Calculated properties

formula  symmetry  system  method  remark  result
InAu<sub>3</sub>(1 0 0) surface  Pmmn, No. 59  7.1 Å thick layer  GGA-PBEsol  -  surface energy 0.85 J/m2
ordered Zr<sub>0.8</sub>Ti<sub>0.2</sub>C(1 0 0) surface  C2/m, No. 12  19.0 Å thick layer  GGA-PBE  -  density of states within about 0.2 eV of the Fermi level 0.304 states/eV per atom
Si<sub>5</sub>C  I-4m2, No. 119  -  PET-OMAD-S (machine-learned potential)  -  volume 16.3 Å³/atom
CuCoSi<sub>2</sub>  Pmn2<sub>1</sub>, No. 31  -  GGA-PBEsol  -  volume 12.1 Å³/atom
Mg2Sn2As3  R3m  neutral Sn vacancy (3-fold site), 28-atom cell, from the pure elements  GGA-PBEsol  doubtful: it includes the strain energy of another functional's geometry  formation energy 1.14 eV
AlAg(10-10) surface  R-3m, No. 166  4.2 Å thick layer  GGA-PBEsol  -  density of states within about 0.2 eV of the Fermi level 0.404 states/eV per atom
ordered Sc<sub>0.8</sub>Al<sub>0.2</sub>N  C2/m, No. 12  -  GGA-PBE  -  shortest distance between two atoms 2.150 Å
NbHf<sub>4</sub>N<sub>5</sub>  R-3m, No. 166  -  rSCAN  -  density of states within about 0.4 eV of the Fermi level 0.299 states/eV per atom
rutile MgF2  P42/mnm  (100) surface, 11.7 Å film  PBEsol+D3  -  electron affinity 2.93 eV
SnHgNb<sub>6</sub>  Pm-3, No. 200  -  RPBE  doubtful: it includes the strain energy of another functional's geometry  formation energy 0.05 eV/atom
Mn<sub>3</sub>W<sub>3</sub>C  Fd-3m, No. 227  -  GGA-PBEsol  -  lattice constant a 11.01 Å
zinc-blende Si<sub>0.5</sub>Ge<sub>0.5</sub>(1 1 0) surface  -  H-terminated 11.8 Å slab  WC  -  surface energy relative to the bulk and H2 molecules 0.279 J/m²